Crystal; Symmetry; Theory; Remark; Result
CaAu2Zn6; P4/mmm, no. 123; r²SCAN; -; "imaginary part of the interband dielectric function at 0.5 eV 85; imaginary part of the interband dielectric function at 0.75 eV 73; imaginary part of the interband dielectric function at 1 eV 42; imaginary part of the interband dielectric function at 1.25 eV 26; imaginary part of the interband dielectric function at 1.5 eV 21; imaginary part of the interband dielectric function at 2 eV 15"
DyCdInCl6; P-31c, no. 163; r2SCAN+rVV10; 4f levels left out; "energy above the convex hull 40 meV atom⁻¹; density 3.71 g/cm3"
Tl3LaCl6; P21/c, no. 14; HSE; -; computed bandgap energy 4.81 eV
YB; Cmcm, no. 63; r2SCAN+rVV10; -; "number of 4d electrons per yttrium atom in filled states 2.0; normalized first moment of the occupied Y 4d projected density of states about EF -1.85 eV; number of 2p electrons per boron atom in filled states 2.5; normalized first moment of the occupied B 2p projected density of states about EF -3.39 eV"